Calculated properties

Formula  Case  Functional  Remark  Quadrupole coupling C_Q of ¹⁷O [MHz]
InGaZnO4 (amorphous, low density, 5.24 g/cm³)  O atom (bonded to 2 In, 1 Ga and 1 Zn at 1.90 to 2.26 Å), defect-free quenched configuration #5  r²SCAN with semicore states  such values missed their lab check; a learned potential made the glass  -2.18